Simulation summary

(H2)_i in low-density a-InGaZnO4 (ρ = 5.24 g cm⁻³) was studied in hybrid DFT (HSE06) (remark: a learned potential made the glass; not checked against measurements), where its H2 dissociation barrier standard deviation (lowest single hop to M–H + OH, over sites next to voids, defect charge 0) equals 0.21 eV and its H2 migration barrier standard deviation (lowest single hop per site, over sites next to voids, defect charge 0) equals 0.55 eV.